First-principles data

LDA (VWN) gives GaNb3 in Pmmn a density of states within about 0.2 eV of the Fermi energy of 0.840 states/eV per atom.
HISS predicts that Ti2MoC in C2/m (on the lattice of Ti2NbC) has a theoretical band gap of 0.00 eV.
WC predicts that PtRhIr2 in I-4m2 has a density of states within about 0.2 eV of the Fermi energy of 1.077 states/eV per atom and an avg. Fermi velocity vF of 4.651 10⁵ m/s.
PBEsol+DMFT predicts that Sn3Co6V2Ti in Immm (at 16 GPa) has a largest long-lived d-shell local moment in the paramagnetic state of 0.568 μ_B, a maximum equal-time d-shell moment of 1.913 μ_B and a quasiparticle mass enhancement of 1.896.